First-principles data

Formula	Symmetry	System	Method	Remark	Principal value of A(⁶⁹Ga) closest to zero [MHz]	⁶⁹Ga A-tensor eigenvalue of intermediate magnitude [MHz]	⁶⁹Ga A-tensor eigenvalue of largest magnitude [MHz]
monoclinic Ga2O3	-	Vac_Ga center, charge -1, spin 1, on the Ga site with 4 O at a mean 1.84 Å, about C2h symmetry, nucleus: Ga with 4 O at 1.82 to 1.86 Å, 4.28 Å from the atom with the most spin, mean of 2 alike	HSE06 hybrid DFT	the isotropic part lacks core polarization	-1.69	-2.17	-2.27
wurtzite GaN	P63mc	interstitial Ni, charge +2, spin 1, about C3v symmetry, nucleus: Ga with 4 N at 1.91 to 2.01 Å and 1 Ni at 2.63 Å, 2.63 Å from the atom with the most spin, mean of 3 alike	HSE06 hybrid DFT	the isotropic part lacks core polarization	-3.34	-5.67	-5.93